Calculated properties

We ran PBE0@PBE on the (010) surface of monoclinic Cd3HgTe5Zn (Cm) (4.5 Å thick film) and found that its computed energy gap is 3.28 eV.

In experiments on bulk SiO2 (amorphous, fused silica), the band gap is 8.9 eV. When the (110) surface of orthorhombic tridymite (SiO2) (C2221) (4.4 Å film) is calculated with HSE06@PBE, the computed energy gap is 7.24 eV.

When CdSnO3 (R-3) is measured, the band gap is 3.07 eV (ilmenite). When ilmenite-type cadmium metastannate is calculated with DFT-r2SCAN, the computed energy gap is 1.76 eV.

We ran PBE+D3(BJ) on monoclinic Mo2NbS8W (Cm) and found that its computed energy gap is 0.00 eV.

Experimentally, Ag (phase not stated) has a band gap of 0 eV (a metal, no gap). When cubic Ag (silver) (Im-3m) is calculated with rSCAN, the computed energy gap is 0.00 eV.

We ran DFT-PBE on the (110) surface of orthorhombic Cd2MgO2S2Zn (Amm2) (3.5 Å thick film) and found that its computed energy gap is 2.32 eV.

As measured, bulk GeS (orthorhombic) has a band gap of 1.6 eV (indirect). When the (11-20) surface of rhombohedral GeS (germanium monosulfide) (R3m) (5.6 Å thick film) is calculated with BLYP, the computed energy gap is 0.62 eV.

We ran PW91 on the (010) surface of orthorhombic AlAsTi (Fdd2) (11.1 Å thick film) and found that its computed energy gap is 0.00 eV.